DFT results

Q: What does r2SCAN+rVV10 give for the ligand transfer O* + SOF2 → O-SOF* + F*, which hands F to a top Zn atom (originally bonded to 3 O) on bare wurtzite ZnO(10-10) (1.34 nm² cell) (remark: not checked against measurements)?
A: The ΔE_ads before reaction (negative if bound) is -0.96 eV and the reaction energy from the separated reactants to the product is -2.21 eV.

Task: estimate the r2SCAN result for As_Si + H near the HfO2/SiO2/Si0.75Ge0.25(001) interface, Si0.75Ge0.25 pseudomorphically strained to Si (3.1 Å into Si0.75Ge0.25 from interface 1 (top (001) face of Si0.75Ge0.25, in contact with SiO2)) (remark: one site in one model; not checked against measurements).
Answer: binding energy of H relative to a free H atom (positive if bound), charge state +1 before and after binding 1.02 eV

Task: estimate the DD-r2SCAN result for the complex formed by Zn at a substitutional site and interstitial Co (Zn_Si–Co_i) in diamond cubic silicon in Fd-3m, no. 227 (energetically preferred configuration in each charge state).
Answer: P_min (q = -1, E_F at VBM), lowest principal value of the elastic dipole tensor P_ij (P > 0 for expansion) 1.3 eV, median eigenvalue of P_ij for q = -1 and E_F = E_v (positive = lattice expansion) 1.3 eV and elastic dipole tensor, max. principal value (q = -1, E_F at VBM, > 0 for expansion) 3.7 eV

Q: What does HSE06 give for the complex formed by a Ge substitutional on Si and interstitial K (Ge_Si–K_i) in quartz (silica) in P3221, no. 154 (charge 0, spin 1/2, about C1 symmetry, nucleus: O with 1 Si at 1.59 Å, 1 Ge at 1.90 Å and 1 K at 2.56 Å, 1.9 Å from the atom with the most spin) (remark: this charge is never the stable one)?
A: The l = 1 component of the spin population in the atom's PAW sphere is 0.125 electrons.

Task: estimate the r2SCAN+rVV10 result for a surface Hf atom (bonded to 6 O, and to Cl of the adsorbate; 1.1 Å below the adsorbate-free surface's top heavy atom) beside intact adsorbed AlCl3 on hydroxylated monoclinic HfO2(001) surface (7.6 bridging OH/nm²) (adsorption density 0.95 nm⁻²) (remark: at best metastable, as a reacted form is lower).
Answer: minimum Hf–O bond length 2.05 Å, d_max(Hf–O) 2.21 Å and Hf–Cl(ads) bond length 2.89 Å

Q: What does optB88-vdW//rev-vdW-DF2 give for BH3 adsorbed on Ru(0001) precovered with 1.3 hfac per nm² (1.59 nm² cell, hfac: hexafluoroacetylacetonate) (remark: the same calculation in rev-vdW-DF2 missed its lab check on clean surfaces)?
A: The adsorption energy E_ads (negative = bound) is -2.83 eV.

Task: estimate the r2SCAN with semicore states result for an O atom (bonded to 2 In, 1 Ga and 1 Zn at 2.00 to 2.23 Å) in amorphous In-Ga-Zn oxide (In:Ga:Zn = 2:1:1) (defect-free, quenched sample 8) (remark: such values missed their lab check; a learned potential made the glass).
Answer: C_Q(¹⁷O) -2.14 MHz

Q: What does optB88-vdW//rev-vdW-DF2 give for the reaction SiH3CH3* → CH3* + SiH3* on Co/Si-terminated CoSi(100) precovered with 6.8 CH3 per nm² (1.17 nm² cell) (remark: the same calculation in rev-vdW-DF2 missed its lab check on clean surfaces' barriers; the layer rearranges into a higher form than its reference, and a lower one may exist)?
A: The barrier height from the adsorbed reactant to the transition state is 1.41 eV, the reverse activation barrier from the separately adsorbed products is 0.85 eV and the TS energy vs. gas-phase reactant is 0.96 eV.